First-principles data

| formula | space group | method | result |
|---|---|---|---|
| tetragonal nickel vanadium selenide (Ni2VSe4) | No. 111 | r2SCAN+rVV10 | total magnetic moment per atom 0.00 Bohr magnetons per atom |
| triclinic C34H28CoN4O10 | No. 2 | r2SCAN+rVV10 | m_h* along [011] 6.7 m0 |
| hexagonal intermetallic Ca2NiCu3 | No. 194 | r2SCAN | unscreened Drude ħω_p 4.17 eV; unscreened plasma energy (minimum over polarisation directions) 3.95 eV; lowest bulk plasmon energy 8.22 eV; −ε_1/ε_2 at 633 nm 0.65; solar absorptance at zero transmittance 34 %; visible light transmission (VLT) through a 10 nm film 36 % |
| orthorhombic BiYbSr2Na3As2 | No. 38 | HSE06 | calculated minimum direct band gap 0.88 eV; calculated band-gap energy (incl. SOC) 0.62 eV; calculated smallest same-k valence-to-conduction gap with SOC 0.62 eV |
| orthorhombic intermetallic Sc5TiIn6 | No. 71 | r2SCAN | mean Bader basin volume V_Bader of Sc 13.5 Å³; mean Bader basin volume V_Bader of Ti 16.0 Å³; mean Bader basin volume V_Bader of In 29.6 Å³ |
| monoclinic NaSH·H2O | No. 12 | r2SCAN+rVV10 | electron effective mass along a direction 27° from the reciprocal axis c* 0.41 m0; b-axis electron effective mass 0.46 m0; conduction-band effective mass at 5° from [10−1] 0.48 m0 |
| orthorhombic barium calcium bismuth oxide (Ba3CaBi2O9) | No. 71 | r2SCAN | mean Bader basin volume V_Bader of Ba 23.9 Å³; mean Bader basin volume V_Bader of Ca 10.7 Å³; mean Bader basin volume V_Bader of Bi 12.1 Å³; mean Bader basin volume V_Bader of O 14.6 Å³ |
| hexagonal titanium tantalum silicide (TiTaSi) | No. 189 | r2SCAN | density of states at the Fermi level with spin-orbit coupling 0.62 per eV per atom; SOC-corrected cohesive energy 6.26 eV per atom |